* CuPt₂AgAl₄ (space group Cmmm): LAK average DOS within approximately ±0.2 eV of the Fermi level 0.232 states/eV per atom
* NiCoSn₄ (space group I422): DFT-HSE06 average DOS within approximately ±0.2 eV of the Fermi level 0.357 states/eV per atom
* body-centered cubic elemental lead: DFT-PBEsol average DOS within approximately ±0.2 eV of the Fermi level 0.571 states/eV per atom, average band velocity magnitude at EF 13.56 10⁵ m/s
* MoFe4Au (space group F-43m), -1% biaxial strain in the (001) plane: DFT-r2SCAN (remark: doubtful) average DOS within approximately ±0.2 eV of the Fermi level 0.721 states/eV per atom, DOS spin polarization near EF -21.33 %, largest local magnetic moment (spin contribution) 2.506 μ_B, elastic strain energy 2.356 meV per atom, average in-plane normal stress (+ tensile, − compressive) -2.760 GPa
* rock-salt YSe (space group Fm-3m): DFT-HSE06 average DOS within approximately ±0.2 eV of the Fermi level 0.434 states/eV per atom, average band velocity magnitude at EF 9.819 10⁵ m/s
* purple gold (AuAl₂), under biaxial strain of +2% in the (111) plane: DFT-HSE06 average DOS within approximately ±0.2 eV of the Fermi level 0.263 states/eV per atom, average band velocity magnitude at EF 12.40 10⁵ m/s
* CrCoPt₂ (space group P4/mmm): DFT-HSE06 average DOS within approximately ±0.2 eV of the Fermi level 0.503 states/eV per atom, DOS spin polarization near EF 32.04 %, largest local magnetic moment (spin contribution) 3.451 μ_B
* Ba6CdBiSb (space group P-6): vdW-DF average DOS within approximately ±0.2 eV of the Fermi level 0.509 states/eV per atom